First-principles data

Compound & Space group & System & Functional & Remark & Mode kinetic energy fraction on the defect H & Squared amplitude of the normalised mass-weighted eigenvector on one O atom at a distance of 2.55 Å from the defect H & Squared amplitude of the normalised mass-weighted eigenvector on one O atom at a distance of 2.54 Å from the defect H & Angle between the c axis and the displacement of the defect H atom [deg] \\
\hline
hexagonal lanthanum oxide & No. 164 & H–Zr defect pair (H(i)–Zr(La)), charge 0, C1 but nearly Cs symmetry, local vibrational mode: the 3rd highest of 5 & r2SCAN meta-GGA & the structure may be metastable in r2SCAN & 0.89 & 0.02 & 0.02 & 3 \\